CCSD(T)//ωB97X-D3(BJ) gives WF$_{6}$ + Si$_{2}$Cl$_{6}$ → W(SiCl$_{3}$)F$_{5}$ + SiCl$_{3}$F (silylation, gas phase) (remark: not checked against measurements) an enthalpy change from reactants to products at 298 K of 18.6 kJ/mol.
optB88-vdW//rev-vdW-DF2 predicts that atomic Cl adsorbed on Si-terminated IrSi(011) (axes b < a < c) (slab cell with a surface area of 1.57 nm²) (remark: not checked against measurements) has an E$_{f}$ per adsorbate at 0.6 nm⁻² (average, referenced to Cl$_{2}$(g)) of -2.24 eV, an E$_{f}$ per adsorbate at 2.5 nm⁻² (average, referenced to Cl$_{2}$(g)) of -2.26 eV, an E$_{f}$ per adsorbate at 5.1 nm⁻² (average, referenced to Cl$_{2}$(g)) of -2.22 eV, an E$_{f}$ per adsorbate at 6.4 nm⁻² (average, referenced to Cl$_{2}$(g)) of -2.06 eV, an E$_{f}$ per adsorbate at 7.6 nm⁻² (average, referenced to Cl$_{2}$(g)) of -1.97 eV and an E$_{f}$ per adsorbate at 8.9 nm⁻² (average, referenced to Cl$_{2}$(g)) of -1.85 eV.
transition-state theory on r²SCAN+rVV10 predicts that the reaction Si-H + HCl → Si-Cl + H2 of one molecule with one Si-H bond in a-SiCN:H (39 at.% H, Si$_{36}$N$_{22}$C$_{28}$H$_{54}$) (one typical bond, r(Si–H) = 1.49 Å, CN(attacked Si) = 1 H + 2 N + 1 C, CN(leaving H) = 1 Si) (remark: not checked against measurements; the glass is a bond-switching model; no tunnelling or back reaction) has a common logarithm of the preexponential factor A in s⁻¹ (T = 25 °C, zero-point contribution included) of 14.0, a log10 of the first-order rate constant in s⁻¹ at 400 °C for a molecule adjacent to the bond of 1.8, a log₁₀ k$_{eff}$ (effective rate per bond in s⁻¹, equilibrium with 1 bar gas, 400 °C) of -3.5, a common logarithm of the preexponential factor A in s⁻¹ (T = 400 °C, zero-point contribution included) of 13.7, a log10 of the first-order rate constant in s⁻¹ at 900 °C for a molecule adjacent to the bond of 6.9 and a log₁₀ k$_{eff}$ (effective rate per bond in s⁻¹, equilibrium with 1 bar gas, 900 °C) of 0.9.
PBEsol ΔSCF on r²SCAN+rVV10 geometries predicts that an I atom (bonded to Hf; I-Hf 2.69 Å; one of 2 alike) of intact adsorbed HfI4 on amorphous SiO$_{2}$ surface with OH at an areal density of 4.1 nm⁻² (surface concentration Γ = 0.69 nm⁻²) (remark: not checked against measurements; one small patch, and a learned potential made the glass; the surface is metastable, as it has a lower form) has a ΔBE(I 3d5/2) vs. I bonded to Hf in HfI$_{4}$(g) of -1.59 eV.
HSE06 (partly with r²SCAN force constants) + T-matrix and Boltzmann transport predicts that a zirconium-for-gallium substitution in cubic gallium(III) arsenide (defect charge +1, conc. 1E20 cm-3, temp. 300 K, relaxation-time approx., w/o free-carrier scattering) (remark: the same calculation in r2SCAN missed its lab check on dopants that give free carriers; the defect's scattering is probably a little low; from a small supercell, whose images affect the defect strongly) has a ν at 50% cumulative κ$_{L}$ of 1.5 THz and a phonon MFP at 50% thermal conductivity accumulation of 130 nm.
ωB97M-V/SMD//B3LYP-D4 with no outer waters gives [Ge(C$_{2}$H$_{4}$NO$_{2}$)(OH)$_{3}$(H$_{2}$O)]⁰(aq) (distorted octahedral, singlet, ligand bound by 1 amine N and 1 carboxyl O; ligand, in any protonation state: glycinate) a Ge–O(carboxyl) Wiberg bond index of 0.47, a Wiberg index of the germanium–amine nitrogen bond of 0.45, a lowest Ge–OH Wiberg bond index of 0.66, a maximum Ge–OH Wiberg bond index of 0.69 and a Ge–O(water) Wiberg bond order of 0.23.
vdW-DF2 predicts that CO adsorbed on bare Rh(111) (coverage 1.01 per nm², intact) (remark: the same calculation in r2SCAN+rVV10 missed its lab check) has an adsorption energy (negative if bound) of -1.32 eV.
r²SCAN with HSE06 band edges predicts that a hydrogen interstitial defect in orthorhombic tantalum(V) nitride (at the chemical-potential limit giving the lowest formation energy, Δμ(H) = -0.71 eV (elemental reference)) (remark: a lower state may be missing; not checked against measurements) has a ΔE$_{f}$(q = +1) with the Fermi energy at the VBM of -0.84 eV, a ΔE$_{f}$(q = -1) with the Fermi energy at the VBM of 3.97 eV and a defect formation energy with E$_{F}$ halfway between the VBM and CBM of 0.30 eV.
r²SCAN on HSE06 geometries predicts that a defect pair of a hydrogen interstitial defect and a hydrogen interstitial defect in h-boron nitride (space group P6$_{3}$/mmc, No. 194) (at the measured lattice, charge +1, spin 1/2, about Cs symmetry, nucleus: B with 3 N at 1.43 to 1.46 Å, 2.95 Å from the atom with the most spin, mean of 2 alike) (remark: this charge is never the stable one) has a ¹¹B nuclear quadrupole coupling eQV_zz/h of 3.71 MHz and a spin-up minus spin-down electron count in the atom's Voronoi cell of 0.008 electrons.
r²SCAN gives Ta (space group Im-3m) (under a constant hydrostatic tension of 2 GPa, in tension along [100], other stresses relaxed, stress and strain counted from the hydrostatic state) (remark: not checked against measurements) an ideal tensile strength σ$_{ideal}$ at the first Cauchy stress maximum of 13.3 GPa and an ε$_{eng}$ at peak tensile stress of 16.4 %.
RPBE at r²SCAN's lattice predicts that F on C's site next to a vacancy of C in 4H-SiC (space group P63mc) (4H polytype, charge +3, C1 symmetry, atom: the defect's F, with 2 Si as neighbours) has an ω$_{E}$ (stiffest axis, all other atoms clamped) of 286 cm⁻¹.
HSE06 on r²SCAN geometries gives an In atom (bonded to 6 O; 3.63 Å from the defect) at an O vacancy (charge 0; the missing O was bonded to 3 In; nearest metals In at 1.8 Å, In at 1.8 Å, In at 3.0 Å, In at 3.2 Å and In at 3.5 Å) in a-InGaZnO (In:Ga:Zn = 10:1:1) (remark: such values missed their lab check, which had only other elements; a learned potential made the glass) a ¹¹⁵In NQCC (C_Q) of 124 MHz.
r²SCAN with semicore states predicts that an O atom (bonded to 2 In and 2 Zn at 1.90 to 2.25 Å) in a-InGaZnO (In:Ga:Zn = 2:1:3) (quenched, defect-free, sample ID 1) (remark: such values missed their lab check; a learned potential made the glass) has an electric quadrupole coupling constant C_Q of the O-17 nucleus of 1.32 MHz.
rev-vdW-DF2 gives the reaction MoO2* → MoO* + O* on Si-terminated tetragonal MoSi2(112) precovered with 16.9 Si per nm² (1.24 nm² cell) (remark: this method missed its lab check on clean surfaces' barriers; the layer has a lower arrangement that the search missed; the barrier may be far too high, as the path may not begin at the reactant's lowest pose; the surface itself rearranges; counts from the reactant's rearranged layer; the clean surface was searched harder than the layer; no saddle was found on the path) a change in energy of the proposed path's highest point on going from the clean to the covered surface, both measured from the gas of -0.06 eV.
optB88-vdW//rev-vdW-DF2 predicts that the reaction AlH(acac)* → Al(acac)* + H* on Al/Co-terminated CoAl(110) (acac: acetylacetonate) (remark: this method puts whole depositions too far uphill) has a reaction energy E$_{rxn}$, non-interacting separate adsorbates of -0.06 eV.
r²SCAN predicts that a silicon-for-nitrogen substitution in wurtzite gallium(III) nitride (net magnetization 2 μB (q = +1), 1 μB (q = 0)) (remark: one charge is never the lowest (negative U); the same atoms are lower as another defect; such values missed their lab check) has an emission bandwidth at 0 K for electron capture by a center of charge +1 of 0.37 eV.
r²SCAN + Landauer transport predicts that the B-doped Σ3 (110) twist grain boundary of bcc Mo (interstitial occupancy, solute areal density of 2.37×10¹⁴ cm⁻²) (remark: this method missed its lab check on pure metals' clean boundaries; may not be converged) has a change in specific resistance relative to the clean grain boundary of 0.065 fΩ m², an areal resistance of 0.825 fΩ m², a mean reflection coefficient for electrons of 48.8 % and a Landauer conductance per unit area of 0.5919 ×10¹⁵ S/m².
ωB97M(2)//PBE0-D3(BJ) predicts that the gas-phase reaction PtMe2(cod) + HF → PtMeF(cod) + CH4 (cod: 1,5-cyclooctadiene) (remark: not checked against measurements) has a reaction enthalpy change, ΔH$_{rxn}$ (298 K) of -44.3 kJ/mol.
r²SCAN+rVV10 gives benzotriazole adsorbed on bare W(110) (not dissociated, surface concentration 0.88E14 cm-2) (remark: this method missed its lab check) an adsorption energy (negative if bound) of -4.29 eV.
r²SCAN predicts that O on P's site next to O on P's site in zinc-blende InP (space group F-43m) (in its lowest form at each charge) has a relaxation volume in charge state 0 of -35.9 Å3, a lowest (most negative or least positive) strain derivative of the formation energy among defect orientations, (001) biaxial tension, q = 0 of 122 meV/%, a max. slope of formation energy vs. (001) biaxial tensile strain across orientational variants of the defect, charge 0 of 147 meV/%, a lowest slope of formation energy vs. tensile strain among defect orientations, uniaxial stress along [110], charge 0 of 5 meV/% and a maximum ∂E$_{form}$/∂ε over orientations, uniaxial tension along [110] with lateral relaxation, charge state 0 of 116 meV/%.
r²SCAN gives an O atom (bonded to 2 In, 1 Ga and 1 Zn; 2.76 Å from the defect) at an O vacancy holding one H (charge +1; as H on metal; the missing O was bonded to 3 In; nearest metals In at 2.1 Å, In at 2.1 Å, In at 2.6 Å, In at 3.3 Å and Zn at 3.5 Å) in a-InGaZnO (In:Ga:Zn = 2:1:2) (remark: such values missed their lab check; a learned potential made the glass; the sign means little, as η is near 1) an electric quadrupole coupling constant C_Q of the O-17 nucleus of -3.38 MHz and an EFG asymmetry parameter η of 0.97.
rev-vdW-DF2//r²SCAN+rVV10 gives the reaction Hf(PMe3)2* + 4 F* → Hf vacancy + HfF4(PMe3)2(g) at a top Hf atom (originally bonded to 6 F) on amorphous form of HfF$_{4}$ (1.39 nm² slab cell) (remark: not checked against measurements; a state may be metastable; one site of one small amorphous model) a desorption energy of the volatile etch product of 2.46 eV.
PBEsol predicts that the Si adatom on Si-terminated fluorite NiSi2(311) (unreconstructed, termination with the lowest surface energy) (remark: the same calculation in r2SCAN missed its lab check on pure metals' adatoms; a lower path may exist; this ideal face wouldn't be stable in equilibrium) has an E$_{m}$ (∥ [0$\bar{1}$1]) of 0.95 eV and a migration barrier perpendicular to [0$\bar{1}$1] of 1.24 eV.
rev-vdW-DF2 gives the reaction cyclo[C(CH2CH2)CHCHCHCHCH]* → cyclo[C(CHCH2)CHCHCHCHCH]* + H* on Ru(10-15) a transition-state C–H bond length for the bond being broken of 1.43 angstrom, an absolute value of the transition-state imaginary frequency, frozen slab of 729 cm⁻¹, a Bader charge on the adsorbate in the transition state (net) of -0.42 e and a change in forward activation energy on including zero-point energy of -0.13 eV.